Calculated properties

Task: estimate the r²SCAN+rVV10 result for an unsupported 3-cation-layer HfO₂ (111) slab cleaved from the cubic Fm-3m phase (bare, held to its symmetry) (remark: not checked against measurements; keeps its phase only while its symmetry is held; the k-mesh can miss a band edge).
Answer: average bulk-based EA of the two surfaces 2.85 eV